| compound | space group | case | theory | remark | result |
|---|---|---|---|---|---|
| In-Ga-Zn oxide (amorphous, 10:1:1 metal atomic ratio) | - | O atom (bonded to 3 In and 1 Ga at 1.91 to 2.30 Å), quenched, defect-free, sample ID 6 | LAK on r²SCAN geometries | such values missed their lab check; a learned potential made the glass | quadrupole coupling C_Q of ¹⁷O 3.19 MHz |
| PtAl2 | Fm-3m | fluorite-type structure, under a constant hydrostatic pressure of 4 GPa, in tension along [111], other stresses relaxed, stress and strain counted from the hydrostatic state | RPBE | not checked against measurements; in r2SCAN an instability sets in before the peak | ideal tensile strength (first peak of the true stress) 18.5 GPa; engineering tensile strain at the peak stress 32.5 % |
| bare Cu(111) | - | surface Cu atom (bonded to 9 Cu, and to N of the adsorbate; 0.2 Å above the adsorbate-free surface's top heavy atom; one of 2 alike) beside the adsorbed product of the step Ta(NMe2)5 → Ta(NMe2)4* + NMe2*, coverage 1.14 per nm² | r²SCAN ΔSCF on r²SCAN+rVV10 geometries | its lab check passed, but had no case like this; the product may have lower forms | core-level Cu 2p3/2 binding energy (from the Fermi level, calibrated to one measured line) 932.43 eV; core-level Cu 2p3/2 binding-energy shift (relative to the substrate's own line) -0.37 eV; initial-state part of the Cu 2p3/2 shift (relative to the substrate's own line) -0.25 eV; final-state (screening) part of the Cu 2p3/2 shift (relative to the substrate's own line) -0.12 eV |
| free-standing (-111) slab of monoclinic (P21/c) Hf$_{0.5}$Zr$_{0.5}$O$_{2}$ with 6 cation layers | - | layer-ordered Hf/Zr, no adsorbates, 2 Sm on Hf sites with 1 O vacancy per 44 Å² cell, dopants in the middle layers | r²SCAN on r²SCAN+rVV10 geometries | not checked against measurements | solution energy (taking up bixbyite Sm2O3 and giving off monoclinic HfO2) 0.821 eV per Sm; magnitude of the change on doping in the vacuum-level step 0.54 eV |
| Zn vacancy with added 2 H near the interface of amorphous Al2O3 on ZnO(11-20) | - | within ZnO, 2.3 Å from interface no. 1 | r²SCAN | one site in one model; not checked against measurements | binding energy (positive if bound) relative to 2 free H atoms (charge +1 before and after) 9.55 eV; binding energy (positive if bound) relative to 2 free H atoms (charge 0 before and after) 10.05 eV; binding energy (positive if bound) relative to 2 free H atoms (Fermi level at the VBM of ZnO) 9.99 eV; binding energy (positive if bound) relative to 2 free H atoms (Fermi level at mid-gap of ZnO) 9.56 eV; binding energy (positive if bound) relative to 2 free H atoms (Fermi level at the CBM of ZnO) 8.32 eV |
| CoCp2 adsorbed on bare Ir(111) | - | coverage 0.98 per nm², intact | r²SCAN+rVV10 | this method missed its lab check; partly dissociated, with a bond stretched by over 18% | adsorption energy (negative if bound) -2.84 eV |
| the gas-phase reaction Hf(CH3)2Cp2 + cyclo[OSiH2OSiH2OSiH2OSiH2] → Hf(OSiH2OSiH2OSiH2OSiH2(cyclo[CHCHCHCHCH]))(CH3)2Cp | - | second reactant: a molecular model of a siloxane ring of four Si; surface modeled: silica | PBE0-D3(BJ)//ωB97X-D3(BJ) | not checked against measurements | reaction enthalpy at 298 K 54.8 kJ/mol |
| diamond(111), with one H on each top C atom | - | ordered monolayer of the alkyne C20H38 (C-H* + R-C≡CH → C-CH=CHR*, R = octadecyl), 3.65 molecules per nm², 1 per cell | r²SCAN+rVV10 on rev-vdW-DF2 geometries | this kind of calculation missed its lab check; such changes were mostly too negative | change in work function on coating (the step in the vacuum level, with no band bending) -0.43 eV |
| a (110) superlattice of perovskite BaTiO3 and CaTiO3 | - | 1 and 1 cation planes in turn, stress-free, space group Amm2 | r²SCAN+rVV10 | not checked against measurements; functionals give different forms of the perovskite cell | largest displacement of O from its ideal site 0.26 Å |
| c-silicon | - | Ga$_{Si}$–Au$_{Si}$ center, total magnetic moment 2 μB for q = 0 and 1 μB for q = -1 | DD-r²SCAN | the spin is unsure; such values missed their lab check | vertical emission energy if radiative (electron capture at charge 0) 0.34 eV; vertical photoionization energy (electron release from charge -1) 0.62 eV; vertical emission energy if radiative (hole capture at charge -1) 0.53 eV; vertical photoionization energy (hole release from charge 0) 0.81 eV |
| bare, unpassivated (110) InP | - | C atom (in CH3O; bonded to 3 H and O) of the adsorbed product of the step MeOH → OMe* + H* (MeOH dissociates at a bond to H), at a coverage of 0.68/nm² | r²SCAN ΔSCF on r²SCAN+rVV10 geometries | its lab check passed, but had no case like this; the product may have lower forms | core-level C 1s binding energy (from the vacuum level of the adsorbate-free surface, calibrated to one measured line) 289.98 eV |
| wurtzite AlN | P63mc | Mg on Al's site next to Si on Al's site, charge +1, spin 1/2, about C1 symmetry, nucleus: Al with 4 N at 1.87 to 1.91 Å, 1.91 Å from the atom with the most spin | PBEsol on HSE06 geometries | the isotropic part lacks core polarization | isotropic ²⁷Al hyperfine coupling a -15.1 MHz; axial ²⁷Al hyperfine coupling b (A∥ = a + 2b) 0.45 MHz |
| MgZn7Se8 | F-43m | interstitial Pd, an ordered alloy | DD-RSH-CAM | a lower state may be missing; a further charge may be stable; this method missed its lab check | lowest stable charge 0.00 e |
| In-Zn-O in the amorphous phase (In:Zn at. ratio 1:2) | - | In atom (bonded to 5 O; to 6 O without the defect; 2.65 Å from the defect) at an O vacancy holding one H (charge +1; as H on metal; the missing O was bonded to 3 In and 2 Zn; nearest metals Zn at 1.9 Å, In at 2.1 Å, In at 2.5 Å, In at 2.7 Å and Zn at 2.7 Å) | LAK on r²SCAN geometries | such values missed their lab check, which had only other elements; a learned potential made the glass | quadrupole coupling C_Q of ¹¹⁵In 289 MHz |
| the aqueous cleavage of the Nb-O bond of NbO(OH)2-ONbO(OH)2 (a cluster model of Nb2O5) by HF2⁻ | - | 3 further explicit waters, etchant at 1 mol/L, a path on which the metal first binds the new group | ωB97M-V/SMD//B3LYP-D4 | this method missed its lab check; in ωB97M-V/SMD it lies below a neighboring minimum, so is no barrier from that side; includes the metal's uptake of water; the metal may hold too few waters; forms with a further bridge, which can be much lower, were left out | Gibbs energy of the first transition state relative to the separated reactants (Nb-F forms and H transfer, 25 °C) -29.5 kJ/mol |
| adsorbate-free Mo(110) | - | C atom (bonded to O and 2 C, and to Mo of the surface; C-O 1.40 Å, C-C 1.46 to 1.51 Å, C-surface Mo 2.22 Å; one of 2 alike) of intact adsorbed Ru(acac)3, at a coverage of 0.65/nm² | r²SCAN on r²SCAN+rVV10 geometries | partly dissociated, with a bond stretched by over 18%; at best metastable, as a reacted form is lower | Bader charge of C (ground state) 0.33 e; Bader charge of C (with the core hole, counting its charge) -0.61 e; adsorbate's gain of Bader electrons with the core hole (which overstates the charge transfer) 0.86; range of the initial-state C 1s shifts over the like atoms (highest less lowest) 0.08 eV |